Computed values

α-quartz silicon(IV) oxide, complex of F substituting for O and F substituting for O, charge -1, spin 1/2, about C1 symmetry, nucleus: O with 2 Si at 1.58 to 1.70 Å, 1.7 Å from the atom with the most spin | hybrid DFT (HSE06) (remark: this charge is never the stable one) | isotropic ¹⁷O hyperfine coupling a -96.1 MHz | axial ¹⁷O hyperfine coupling b (A∥ = a + 2b) -6.76 MHz | quadrupole coupling eQVzz/h of ¹⁷O -5.36 MHz | field-gradient asymmetry η 0.14 | net spin on the atom (in its Voronoi cell) 0.059 electrons | net s spin on the atom (in its PAW sphere) 0.010 electrons
PF₃* on Pt(111) | detailed balance with unit sticking on rev-vdW-DF2 (remark: this method missed its lab check on binding energies) | log10 of the desorption rate constant in s⁻¹ (200 °C) -0.9 | log10 of the desorption rate constant in s⁻¹ (300 °C) 2.1 | log10 of the desorption rate constant in s⁻¹ (400 °C) 4.2
gas-phase ion-pair formation e⁻ + SnCl4(thf) → SnCl3(thf)⁺ + Cl⁻ + e⁻, thf: tetrahydrofuran | B2GP-PLYP-D3(BJ)//ωB97X-D3(BJ) (remark: not checked against measurements) | thermochemical threshold energy at 0 K 6.59 eV
the gas-phase ion-pair formation e⁻ + In(vinyl)3 → In(vinyl)2⁺ + C2H3⁻ + e⁻ | r2SCAN-D4//ωB97X-D3(BJ) (remark: not checked against measurements) | thermochemical threshold energy at 0 K 8.32 eV
elementary step BHOC(CH₃)(CHC(CH₃)(O))(ads) → acac(ads) + BH(ads) on the Mo(111) surface, acac: acetylacetonate | optB88-vdW//rev-vdW-DF2 (remark: the same calculation in rev-vdW-DF2 missed its lab check; the barrier may be too low, as DFT didn't follow the whole path) | activation barrier from the adsorbed reactant 0.67 eV
ZrO₂ + 12.5 at.% Er (cation basis), orthorhombic Pbca, antipolar, with 3.12% of O sites empty to balance the dopant charge, fully relaxed, single Zr₂₈Er₄O₆₂ SQS | DFT (PBEsol) (remark: not checked against measurements) | shortest edge of the pseudocubic cell 5.079 Å | middle edge of the pseudocubic cell 5.122 Å | longest edge of the pseudocubic cell 5.246 Å
InGaZnO₄ (amorphous, quench rate = 3 K/ps), Zn atom (bonded to 4 O; to 5 O without the defect; 3.41 Å from the defect) at interstitial H (charge -1; as a hydroxyl; nearest metals Ga at 2.4 Å, Ga at 2.4 Å, Zn at 2.5 Å, In at 3.1 Å and In at 3.2 Å) | HSE06 on r2SCAN geometries (remark: such values missed their lab check; a learned potential made the glass; metals trap two of the electrons, and in HSE06 such forms are almost never as stable as charge +1; includes a lasting rearrangement of the glass) | quadrupole coupling C_Q of ⁶⁷Zn 23.9 MHz
strontium- and hafnium-codoped wurtzite GaN, with 25% and 25% of cation sites occupied, respectively, no applied stress, one SQS realization with cell contents Ga₂₄Sr₁₂Hf₁₂N₄₈, uniformly poled (one domain) | DFT-LDA (remark: the same calculation in r2SCAN+rVV10 missed its lab check; uncertain, as one strain is very soft) | piezoelectric constant d33 22.0 pm/V | piezoelectric constant d31 -8.2 pm/V | piezoelectric constant d15 -5.7 pm/V
initially bare TiN(100) with 8.4 × 10¹⁴ N cm⁻² replaced by O, reaction N(surface) + H2O(g) + 1/2 H2(g) → O(surface) + NH3(g), 0.71 nm² surface cell | rev-vdW-DF2//r2SCAN+rVV10 (remark: not checked against measurements) | mean reaction energy (from zero up to this coverage) -0.28 eV | mean reaction energy (from 5.6 per nm² up to this coverage) 0.03 eV
bare Ru(0001), reaction MoCl5 → MoCl4* + Cl* at a full inhibitor layer of aniline (bound by aniline → C6H6N* + ½ H2; 1.9 per nm²), less one molecule per cell,, 1.57 nm² cell, gas at 10 Pa | transition-state theory on optB88-vdW//r2SCAN+rVV10 (remark: not checked against measurements; an unconfirmed saddle; its electronic state is in doubt; other bonds change too; the product can fall back, so it assumes a further step that takes 1 s; with estimated vibrations) | log10 of the net rate per site in s⁻¹, ignoring competing reactions (250 °C) 4.0 | log10 of the net rate per site in s⁻¹, ignoring competing reactions (400 °C) 3.5 | log10 of the net rate per site in s⁻¹, ignoring competing reactions (550 °C) 3.0
first transition structure for hydrolytic Si–N bond scission aided by NH₃ in Si(NHSiH₃)₂F-NHSiH₃ (a molecular model of silicon nitride) in aqueous medium, 3 further explicit waters, etchant at 1 mol/L, associative path; at this point: Si-O forms and H transfer | ωB97M-V/SMD//B3LYP-D4 | Si-N Wiberg bond order (bond to the leaving group) 0.78 | intrinsic atomic orbital charge on the central Si 1.81 e | intrinsic atomic orbital charge on the leaving N -1.19 e | Si-O Wiberg bond order (forming bond) 0.13
reaction Al(C2H5)3* → Al(C2H5)2* + C2H5* on Al/Ni-terminated NiAl(110) precovered with 6.4 Cl per nm², surface cell area 0.94 nm² | harmonic transition-state theory on RPBE//rev-vdW-DF2 (remark: the layer rearranges into a higher form than its reference, and a lower one may exist; it may split as it lands; the search may have missed a lower arrangement of the layer; may be too fast, as any rise to the separated fragments isn't counted; the reactant is unbound in this method, so this means little) | log10 of the forward rate constant in s⁻¹ (200 °C) 2.1 | log10 of the forward rate constant in s⁻¹ (300 °C) 3.8 | log10 of the forward rate constant in s⁻¹ (400 °C) 4.9